DFT results

(010) YScMn2CSi2 surface (space group Cm, #8), film 7.4 angstroms in thickness
functional: r2SCAN+rVV10
work function: 4.0 eV

(010) CrPt5 surface (space group Cmmm, #65), film 5.8 angstroms in thickness
functional: DFT-PBEsol
surface energy: 2.0 J/m²

BaFeTeO6 (space group P312, #149), neutral Va_O, 27-atom supercell
functional: SCAN+rVV10
net spin moment of the cell: 14 μB
largest spin moment on one atom: 4.119 μB

Ca2CrPO7 (space group Cm), neutral Ca vacancy, 33-atom cell
functional: TM
net spin moment of the cell: 1 μB
largest spin moment on one atom: 0.503 μB

Cu2CrSe4 (space group P-42m), sheet, 2 layers
functional: DFT-HSE06
calculated smallest direct gap: 1.128 eV

CaNi4Si2 (space group I4/mcm)
functional: DFT-r2SCAN
volume: 13 Å³ per atom

ordered Cs0.5K0.5SrBi (space group P4mm, #99)
functional: DFT-HSE06
calculated band gap: 1.1 eV

Cs2Tl3Cl5 (space group C2/m, #12)
functional: MACE-MPA-0 (machine-learned potential)
volume: 39 Å³ per atom